DFT results

PBEsol gives lithium metaphosphate in R-3c a formation energy of -2.11 eV per atom. Measurements on LiPO3 (monoclinic, P2/c) find a formation enthalpy of -1254.8 kJ/mol (298 K). PBEsol gives ScRh3 in Pm-3m a lattice constant a of 3.872 Å, a density of 10.12 g/cm³, a mean distance to the nearest neighbour of 2.738 Å and a mean distance from Rh to its 12 nearest neighbours of 2.738 Å. When it is measured, a = 3.898 Å (ordered Cu3Au type).